Computed values

## Ca3Au2In9 (space group Immm)
r²SCAN results
EFG Vzz (Au): -4.24 ×10²¹ V/m²
quadrupole asymmetry parameter for gold: 0.59
magnitude of the Au quadrupole coupling constant: 56.0 MHz
max. NQR freq. (Au): 29.6 MHz

## YThOsGa (space group Amm2)
r²SCAN results
EFG Vzz (Th): -20.2 ×10²¹ V/m²
quadrupole asymmetry parameter for thorium: 0.89
magnitude of the Th quadrupole coupling constant: 1521 MHz
max. NQR freq. (Th): 409 MHz

## Au₂GeTe (space group R-3m)
r²SCAN results
EFG Vzz (Au): 2.72 ×10²¹ V/m²
quadrupole asymmetry parameter for gold: 0.00
magnitude of the Au quadrupole coupling constant: 36.0 MHz
max. NQR freq. (Au): 18.0 MHz

## Rb2AuGaCl6 (space group P1)
r2SCAN+rVV10 results
EFG Vzz (Au): -40.3 ×10²¹ V/m²
quadrupole asymmetry parameter for gold: 0.05
magnitude of the Au quadrupole coupling constant: 534 MHz
max. NQR freq. (Au): 267 MHz

## MoIrGa (space group I4mm)
r²SCAN results
EFG Vzz (Ir): 5.25 ×10²¹ V/m²
quadrupole asymmetry parameter for iridium: 0.00

## Pd₆PtGe₂ (space group R-3m)
r²SCAN results
EFG Vzz (Pt): 11.0 ×10²¹ V/m²
quadrupole asymmetry parameter for platinum: 0.00

## Tl₂HgSn₃Br₈ (space group R3m)
r2SCAN+rVV10 results
EFG Vzz (Hg): -6.02 ×10²¹ V/m²
quadrupole asymmetry parameter for mercury: 0.00
magnitude of the Hg quadrupole coupling constant: 56.3 MHz
max. NQR freq. (Hg): 28.2 MHz

## La3Ir2Ga3 (space group Cmcm)
r²SCAN results
EFG Vzz (Ir): 18.1 ×10²¹ V/m²
quadrupole asymmetry parameter for iridium: 0.93
magnitude of the Ir quadrupole coupling constant: 357 MHz
max. NQR freq. (Ir): 202 MHz